Computed values

Task: estimate the PBEsol result for B migration by the vacancy mechanism in cubic Sc2O3 (Ia-3) (path: the lowest for long-range travel, on Sc's site, paired with a vacancy of Sc, charge -3) (remark: not checked against measurements).
Answer: migration barrier 2.61 eV

Task: estimate the r2SCAN result for H_i migration in ZnSe (path: the lowest for long-range travel, charge +1) (remark: not checked against measurements).
Answer: migration barrier 0.54 eV, pressure derivative of the migration barrier, dE_m/dP -6.2 Å³, strain derivative of the migration barrier for biaxial strain in the (001) plane (tensile positive), minimum over orientations 3 meV/%, rate of change of the diffusion barrier with equibiaxial tensile strain in the (001) plane, highest value over orientations 57 meV/%, lowest (signed) strain coefficient of the migration energy among orientations, under uniaxial tension along [110] 1 meV/% and max. dE_m/dε over orientations (uniaxial stress ∥ [110], tensile ε > 0) 54 meV/%